According to hybrid DFT (HSE06), the (110) surface of LiCu2Si (Fm-3m) (6.0 Å film) has a work function Φ of 4.22 eV. According to hybrid DFT (HSE06), the (001) surface of Y2GeSb (Cmcm) (8.2 Å film) has a work function Φ of 3.46 eV. According to rVV10, a nanosheet of Ge1 Mn1 Te3 (R-3) (1 layer) has a work function Φ of 4.65 eV. At the vdW-DF-cx level, the (110) surface of B2 PtAl (Pm-3m) (4.3 Å film) shows a work function Φ of 5.10 eV. According to r2SCAN+SOC, the (100) surface of SrScSb (P4/nmm) (6.8 Å film) has a work function Φ of 3.25 eV. According to r2SCAN+SOC, a (110)-oriented surface of Bi1 In1 Rh1 (F-43m) (20.5 Å film) has a work function Φ of 4.35 eV. According to HSE06+D3(BJ), a sheet of TaSn3S8 (C2/m) (1 layer) has a work function Φ of 5.55 eV. At the DFT (PBEsol) level, a (101)-oriented surface of Co1 Cu1 Sn4 (P4/mmm) (7.2 Å film) shows a work function Φ of 4.33 eV.